Calculated properties

## β-ZrF₄ (100) facet, ligand transfer F* + AlCl(CH3)2 → Cl* + AlF(CH3)2, which hands Cl to a top Zr atom (originally bonded to 6 F), surface unit cell of 1.54 nm²
r2SCAN+rVV10 results
new Cl–Zr bond length in the product: 2.32 Å